{"formula": "C₈H₈Br₂O", "sg": "P2₁, monoclinic", "xc": "r2SCAN+rVV10", "distance to the next valence band [eV]": 0.00}
{"formula": "Li₅SbS₄", "sg": "Immm, orthorhombic", "xc": "DFT-r2SCAN", "distance to the next valence band [eV]": 1.63}
{"formula": "RhSbTe", "sg": "P2₁3, cubic", "xc": "DFT-r2SCAN", "distance to the next valence band [eV]": 0.42}
{"formula": "Sr(SH)Br", "sg": "P63mc", "xc": "r2SCAN+rVV10", "distance to the next valence band [eV]": 0.00}
{"formula": "CoVO4", "sg": "C2/m", "xc": "r2SCAN+U", "distance to the next valence band [eV]": 0.07}
{"formula": "CsMgAlF₆", "sg": "Imma, orthorhombic", "xc": "DFT-r2SCAN", "distance to the next valence band [eV]": 0.00}
{"formula": "C₁₅H₉F₃O₂", "sg": "P2₁, monoclinic", "xc": "r2SCAN+rVV10", "distance to the next valence band [eV]": 0.00}
{"formula": "CsSmSiS₄", "sg": "P2₁2₁2₁, orthorhombic", "xc": "r2SCAN+rVV10", "distance to the next valence band [eV]": 0.00}
{"formula": "KBeScTe3", "sg": "Cmcm", "xc": "r2SCAN+rVV10", "distance to the next valence band [eV]": 0.16}
{"formula": "LiAcRuH₆", "sg": "P6̄m2, hexagonal", "xc": "DFT-r2SCAN", "distance to the next valence band [eV]": 0.89}
{"formula": "CaMg₅S₆", "sg": "C2/m, monoclinic", "xc": "DFT-r2SCAN", "distance to the next valence band [eV]": 0.00}
{"formula": "Ta₃Sb(PO₄)₆", "sg": "R3, rhombohedral", "xc": "DFT-r2SCAN", "distance to the next valence band [eV]": 1.57}
{"formula": "C₁₁H₁₁NOS₂", "sg": "P1̄, triclinic", "xc": "r2SCAN+rVV10", "distance to the next valence band [eV]": 0.19}
{"formula": "C₈H₉I₃O₂Te", "sg": "P1̄, triclinic", "xc": "r2SCAN+rVV10", "distance to the next valence band [eV]": 0.11}
{"formula": "Li5InCl8", "sg": "F-43m", "xc": "DFT-r2SCAN", "distance to the next valence band [eV]": 0.00}
{"formula": "Sc2OSe2", "sg": "Ibam", "xc": "DFT-r2SCAN", "distance to the next valence band [eV]": 0.61}